## Al$_{2}$PAs (P$\bar{4}$m2), neutral point defect Al$_{P}$, 32-atom supercell, referenced to the pure elements
PW91 results
remark: doubtful: it includes the strain energy of another functional's geometry
formation energy: 3.96 eV

## α-trilithium antimonide, neutral point defect Li$_{Sb}$, 24 atoms per supercell
WC results
remark: doubtful: the moment doesn't fit the electron count, so bands are partly filled on this k-mesh
theoretical widest gap near the Fermi level: 0.334 eV
theoretical gap between filled and empty levels: 0.000 eV
expt.: undoped Li3Sb (α, Na3As type, P63/mmc): band gap 1.0 eV (thermal gap, approximate)

## Zn$_{2}$CdMgTe$_{4}$ (Cm)
DFT-PBE results
hole mass (harmonic mean over directions): 0.214 m_e
shear modulus (Hill average): 16.78 GPa
Young's modulus (Hill average): 43.98 GPa

## GeSi$_{3}$O$_{8}$ (C2), neutral point defect V$_{Si}$ (site 2 of 2), 24 atoms per supercell
PBE0@PBE results
theoretical gap between filled and empty levels: 3.180 eV
net spin moment of the cell: 4 μB
largest spin moment on one atom: 0.587 μB

## SnHfO$_{4}$ (Cmmm), neutral point defect Sn$_{Hf}$, 24 atoms per supercell
LAK results
theoretical widest gap near the Fermi level: 2.926 eV
theoretical gap between filled and empty levels: 2.926 eV

## Th$_{2}$AsP (P4/mmm)
DFT-PBEsol results
bulk modulus: 111 GPa

## AlZr$_{2}$Hf$_{2}$ScN$_{2}$ (P3m1)
SevenNet-l3i5 (machine-learned potential) results
shear modulus (Hill average): 48.10 GPa
Young's modulus (Hill average): 128.5 GPa
highest zone-centre vibration of the computed cell: 444.1 cm⁻¹
energy of mixing from ScHf4AlN2 and ScZr4AlN2 in the P-6m2 structure: -9.912 meV/atom

## GeSi$_{5}$ (P3m1), neutral point defect F$_{i}$, Ge-rich environment, 24 atoms per supercell
WC results
remark: doubtful: it includes the strain energy of another functional's geometry
formation energy: -1.36 eV

## AgCrSe$_{2}$ (silver chromium diselenide) (R3m), (11$\bar{2}$0) surface, d$_{slab}$ = 7.5 Å
DFT-PBE results
work function: 4.83 eV

## niobium tungsten telluride NbWTe4 (P-6m2, no. 187), Al(Nb) center, sublattice concentration 1/4
rev-vdW-DF2 results
lattice constant a: 3.595 Å
lattice constant c: 14.13 Å
mean distance from the doped site to its 6 nearest neighbours: 2.851 Å
change in volume per atom: 1.336 %

## BiSb$_{3}$Se$_{4}$Te$_{2}$, two-dimensional crystal
rev-vdW-DF2 results
ionization potential: 5.73 eV

## Al$_{2}$GaSb$_{3}$ (010) surface (Imm2), d$_{slab}$ = 6.5 Å
DFT-PBEsol results
work function: 4.82 eV